Calculated properties

- HgSbSeS2, ultrathin sheet: HSE06@PBE calculated bandgap 1.86 eV